Q: What does r2SCAN+rVV10 give for ordered Ga0.5Al0.5Te (#187) (at 600 K)?
A: The grain-interior phonon thermal conductivity parallel to a at 100 nm grain size is 5.5 W/(m·K), the grain-interior phonon thermal conductivity parallel to b at 100 nm grain size is 5.5 W/(m·K) and the κL ∥ c (within one 100 nm grain) is 0.27 W/(m·K).